First-principles data

With DFT-PBEsol, we obtain for Au₂NbZr (space group No. 38) (remark: doubtful: it includes the strain energy of another functional's geometry) a ΔHf of -0.25 eV per atom. With GW (G0W0@PBE), we obtain for ZnMg₃O₄ (space group No. 221) (uniaxial [111] strain of -1.2%) a calculated bandgap of 4.51 eV.